Calculated properties

Ir2CuO6 (space group P42/mnm), (100) surface, 4.5 Å film
functional: HISS
average DOS within approximately ±0.2 eV of the Fermi level: 0.315 states/eV per atom